With r2SCAN molecular dynamics, we obtain for the N recoil in disilicon dinitride oxide (sinoite structure, axes c < b < a, bonded to 3 Si, 200-atom cell at 0 K, kicked along [0.71 -0.33 1], 32° from pointing at a bonded neighbour, on a line that passes 0.9 Å from the Si atom 1.4 Å ahead) a maximum kinetic energy of any atom other than the PKA at a recoil energy of 11.9 eV of 2.5 eV, a maximum kinetic energy of any atom other than the PKA at a recoil energy of 14.3 eV of 2.9 eV, a maximum kinetic energy of any atom other than the PKA at a recoil energy of 17.2 eV of 3.5 eV, a maximum kinetic energy of any atom other than the PKA at a recoil energy of 20.6 eV of 4.1 eV, a maximum kinetic energy of any atom other than the PKA at a recoil energy of 24.8 eV of 4.7 eV and a maximum kinetic energy of any atom other than the PKA at a recoil energy of 27.1 eV of 5.1 eV.